Simulation summary

- HfPdAs (Pnma): r²SCAN D_calc 11.83 g/cc, E_compound − E_competing phases 89 meV/atom, atomisation energy per atom 5.29 eV per atom, Fermi-level density of states 0.49 per eV per atom